First-principles data

Crystal  Symmetry  Case  Theory  Remark  Result
MnSnSb2O8  Cmmm  neutral O vacancy (next to 1 Mn, 1 Sb and 1 Sn), 24-atom cell  PBEsol+DMFT  not the ground state  maximum PM-phase persistent d-shell moment 4.794 μ_B; largest equal-time local magnetic moment of any d shell 4.816 μ_B
tetragonal RhLaPF (100) surface  P4/nmm  5.8 Å thick film  PBEsol+DMFT  -  maximum PM-phase persistent d-shell moment 0.053 μ_B; largest equal-time local magnetic moment of any d shell 1.194 μ_B; quasiparticle mass renormalisation 1.026
Fe3Al2Si  P63/mmc  -  PBEsol+DMFT  -  maximum PM-phase persistent d-shell moment 1.080 μ_B; largest equal-time local magnetic moment of any d shell 1.958 μ_B; quasiparticle mass renormalisation 2.808
hexagonal Rh3Cr  P63/mmc  Ni-on-Cr substitution (Ni_Cr), Ni doping level: 25%  PBEsol+DMFT  -  maximum PM-phase persistent d-shell moment 0.871 μ_B; largest equal-time local magnetic moment of any d shell 2.321 μ_B